Calculated properties

With r2SCAN meta-GGA, we obtain for vanadium replacing Si in ZrSiO4 (space group I4_1/amd) (1-in-8 replacement) a ΔE_sub of 2.25 eV.